Simulation summary

| formula | symmetry | system | functional | remark | result |
|---|---|---|---|---|---|
| Ni<sub>3</sub>Si | #221 | In diffusion by exchange with a vacancy, from In_Ni plus V_Ni, ground-state pair has In moved to the Si sublattice, rich-limit chemical potentials from the elements or vanishing vacancy formation energy, competing compounds neglected | r²SCAN | this method missed its lab check; an upper bound; diffusion in real samples may be far faster | activation energy of diffusion with equilibrium vacancies (Ni-rich) 2.33 eV; activation energy of diffusion with equilibrium vacancies (Si-rich) 1.75 eV |
| A-type La<sub>2</sub>O<sub>3</sub> | - | H–Si complex (H<sub>i</sub>–Si<sub>La</sub>), charge 0, atom: Si with 4 O at 1.65 to 1.68 Å, part of the defect | PBEsol ΔSCF on r²SCAN geometries | such values missed their lab check; the frozen core may make Si's shifts 10 to 20% too large | core-level Si 2p binding-energy shift (relative to Si on La's site at charge +1) -0.05 eV |
| bare (111)-oriented rhodium surface | - | C atom (in CH3; bonded to 3 H, and to 3 Rh of the surface) of the adsorbed product of the step Pt(MeCp)Me3 → Pt(MeCp)Me2* + Me*, adsorbed at a surface density of 1.01 × 10¹⁴ per cm² | r²SCAN ΔSCF on r²SCAN+rVV10 geometries | its lab check passed, but had no case like this; the product may have lower forms | core-level C 1s binding energy (from the Fermi level, calibrated to one measured line) 284.01 eV |
| amorphous Ga-Zn-O with Ga:Zn = 2:1 | - | Ga atom (bonded to 4 O; 2.60 Å from the defect) at an O vacancy holding one H (charge -1; as H on metal; the missing O was bonded to 3 Ga; nearest metals Ga at 1.5 Å, Ga at 1.7 Å, Ga at 2.1 Å, Zn at 3.6 Å and Ga at 3.6 Å) | HSE06 on r²SCAN geometries | such values missed their lab check; a learned potential made the glass; metals trap two of the electrons | quadrupole coupling C_Q of ⁷¹Ga 14.9 MHz |
| Si–Si scission by aqueous N(CH<sub>3</sub>)<sub>4</sub>⁺/OH⁻ in Si(SiH<sub>3</sub>)<sub>3</sub>-SiH<sub>3</sub> (Si cluster model) | - | associative mechanism, 3 additional explicit waters, preformed etchant complex at 1 mol/L | ωB97M-V/SMD//B3LYP-D4 | this method missed its lab check; the change with temperature is unreliable | Gibbs energy barrier at 80 °C (largest rise from the reactants or any minimum reached first) 69.6 kJ/mol; log10 of the Eyring rate per bond in s⁻¹ (80 °C, 1 mol/L of preassociated etchant) 2.6 |
| fluorinated monoclinic HfO<sub>2</sub>(001) surface with 7.6 bridging F atoms per nm² | - | Cl atom (bonded to Al) of intact adsorbed AlCl3, adsorbed at a surface density of 0.95 × 10¹⁴ per cm² | HSE06 ΔSCF on r²SCAN+rVV10 geometries | not checked against measurements; one of several forms of this termination; the surface is metastable, as it has a lower form | core-level Cl 2p3/2 binding-energy shift (relative to Cl bonded to Al in gaseous AlCl3) -1.97 eV |
| monoclinic ZrO2 | P21/c | Gd on Zr's site | r²SCAN with HSE06 band edges | a further charge may be stable; this method missed its lab check | highest stable charge 1 e; lowest stable charge -1 e |
| gas-phase dissociative ionization e⁻ + SbMe2(OiPr) → SbMe(OiPr) + CH3⁺ + 2 e⁻ | - | - | ωB97M-V//ωB97X-D3(BJ) | not checked against measurements | thermochemical threshold energy at 0 K 12.25 eV |
| a Ge dangling bond (backed by two Ge and one O) near the interface of Al2O3 on Ge(001) | - | 0.3 Å into the Ge from interface 2, the lower (001) face of Ge against Al2O3, total charge 0, reaction: Ge-H + H′2 → Ge-H′ + HH′ | HSE06 | one path at one site in one model; more than one step, with one saddle converged; not checked against measurements | energy of the transition state relative to the neutral passivated site alone and H2 in the gas 2.15 eV |
| the reaction Ni(CH2CHCH2)(Cp)* → Ni(CH2CHCH2)* + (Cp)* on Al/Ni-terminated NiAl(110) precovered with 10.7 H per nm² | - | 0.94 nm² cell | harmonic transition-state theory on optB88-vdW//rev-vdW-DF2 | the same calculation in rev-vdW-DF2 missed its lab check on clean surfaces' barriers; a lower path may have been missed; DFT didn't follow the whole path; may be too fast, as any rise to the separated fragments isn't counted | log10 of the forward rate constant in s⁻¹ (200 °C) 4.1; log10 of the forward rate constant in s⁻¹ (300 °C) 5.6; log10 of the forward rate constant in s⁻¹ (400 °C) 6.6; log10 of the reaction probability per collision from the gas (300 °C, if the layer doesn't block it) -5.7 |
| amorphous In-Ga-Zn-O (In:Ga:Zn = 1:2:1) | - | Ga atom (bonded to 4 O; 2.58 Å from the defect) at interstitial H (charge -1; as a hydroxyl; nearest metals Zn at 2.5 Å, Zn at 2.5 Å, Ga at 2.6 Å, Ga at 2.6 Å and Ga at 2.9 Å) | r²SCAN | such values missed their lab check; a learned potential made the glass; metals trap two of the electrons, and in HSE06 such forms are almost never as stable as charge +1; includes a lasting rearrangement of the glass | quadrupole coupling C_Q of ⁷¹Ga 29.3 MHz; field-gradient asymmetry η 0.89 |
| amorphous In-Ga-O with In:Ga = 1:2 | - | O atom (bonded to 1 In and 2 Ga; 3.42 Å from the defect) at interstitial H (charge -1; as a hydroxyl; nearest metals Ga at 2.4 Å, In at 2.8 Å, Ga at 2.9 Å, Ga at 3.1 Å and Ga at 3.4 Å) | r²SCAN | not checked against measurements; a learned potential made the glass; metals trap two of the electrons, and in HSE06 such forms are almost never as stable as charge +1; without the cell's charged background, about 0.2 eV higher per unit of positive charge; with the core hole its sign may differ | initial-state O 1s binding-energy shift (relative to its element's mean in the defect-free film) 0.10 eV; initial-state O 1s binding-energy shift (relative to the same atom without the defect) -0.24 eV |